Computed values

Q: What does r²SCAN give for Si: silicon with 3 Si removed, in charge state −1, structure de127c?
A: The relative energy (starting structure = 0) is -1.35 eV.